Calculated properties

r2SCAN+rVV10 predicts that HfO$_2$ with the monoclinic P21/c structure, Co acceptors on 6.25% of the cation sublattice, O-site vacancies (3.12%) providing charge compensation (zero pressure, one Hf$_{30}$Co$_2$O$_{62}$ SQS) has an effective coordination number around Co of 5.5, a mean bond length at Co sites of 2.110 Å, an effective coordination number around Hf of 6.6, a mean bond length at Hf sites of 2.118 Å, an effective coordination number around O of 3.4 and a mean bond length at O sites of 2.119 Å.